Simulation summary

B19 Mg0.5Cd0.5 by LDA -> electronic DOS in a window of about ±0.2 eV centered on the Fermi energy 0.278 states/eV per atom, average v_F 9.705 10⁵ m/s, isotropic shear modulus μ (Hill approximation) 30.70 GPa, VRH Young's modulus 79.68 GPa, Poisson's ratio from the Hill-averaged bulk and shear moduli 0.298, polycrystalline P-wave velocity 4.248 km/s
PtNiF2 in R-3m by mBEEF -> electronic DOS in a window of about ±0.2 eV centered on the Fermi energy 0.510 states/eV per atom, average v_F 3.485 10⁵ m/s, spin polarisation in the vicinity of the Fermi level 0.72 %, highest spin magnetic moment among all atomic sites 1.705 Bohr magnetons
Ru3MoN2 in P3m1 by MS1 -> electronic DOS in a window of about ±0.2 eV centered on the Fermi energy 0.680 states/eV per atom
cubic TaAu3 in #225 by r2SCAN -> electronic DOS in a window of about ±0.2 eV centered on the Fermi energy 0.399 states/eV per atom, average v_F 6.193 10⁵ m/s
hexagonal UFe3B2 in #191 by SCAN+rVV10 -> electronic DOS in a window of about ±0.2 eV centered on the Fermi energy 0.469 states/eV per atom
orthorhombic In2B3N4As in #44 by rev-vdW-DF2 -> electronic DOS in a window of about ±0.2 eV centered on the Fermi energy 0.211 states/eV per atom
rock salt zinc telluride by WC+SOC -> electronic DOS in a window of about ±0.2 eV centered on the Fermi energy 0.518 states/eV per atom, average v_F 6.185 10⁵ m/s
trigonal Fe3Co2 in #164 by LDA -> electronic DOS in a window of about ±0.2 eV centered on the Fermi energy 0.837 states/eV per atom, spin polarisation in the vicinity of the Fermi level -43.77 %, highest spin magnetic moment among all atomic sites 2.592 Bohr magnetons